LaYPt4Ga4 (P4mm), -2% biaxial strain in the (001) plane by DFT (PBEsol) (remark: doubtful) -> N(E$_{F}$) 0.605 states/eV per atom
tetragonal Y$_{6}$AlC$_{2}$Pb (P4/mmm), (001) in-plane biaxial strain of -3% by DFT-LDA -> N(E$_{F}$) 0.306 states/eV per atom, strain energy per atom 30.49 meV/atom, direction-averaged in-plane stress σ$_{ip}$ (positive for tension) -7.742 GPa
hexagonal CoSb$_{6}$Te$_{2}$ (P$\bar{6}$2m) by rVV10 -> N(E$_{F}$) 0.626 states/eV per atom
fcc elemental tin by SCAN -> N(E$_{F}$) 0.512 states/eV per atom, mean Fermi velocity ⟨v$_{F}$⟩ 15.60 10⁵ m/s, C11 32.94 GPa, C12 47.65 GPa, C44 7.49 GPa
hexagonal AuSn (P6$_{3}$/mmc) by DFT (PBE) -> N(E$_{F}$) 0.420 states/eV per atom
monoclinic PtHfTe$_{4}$ (P2/m) by PBE+rVV10L -> N(E$_{F}$) 0.379 states/eV per atom
orthorhombic WRuO$_{5}$ (Amm2), (100) in-plane biaxial strain of -0.75% by DFT (PBEsol) -> N(E$_{F}$) 0.247 states/eV per atom, strain energy per atom 2.533 meV/atom, direction-averaged in-plane stress σ$_{ip}$ (positive for tension) -4.237 GPa
monoclinic Sn$_{2}$Ag$_{3}$Au$_{3}$ (Pm), in the Au$_{3}$Cu$_{3}$Sn$_{2}$ lattice by TPSS -> N(E$_{F}$) 0.240 states/eV per atom